Simulation summary

Within GGA-PBEsol, Pd incorporated on the Ni sublattice (Pd_{Ni}) (6-fold site) in Ni₇Hf₄Ge₆ in Im3̄m (dopant: Pd, 7.14%) is found to have a density of states within about 0.4 eV of the Fermi level of 0.722 states/eV per atom.
Within GGA-PBEsol, Ti₂CO₆ in C222 is found to have a formation energy of -2.3 eV per atom.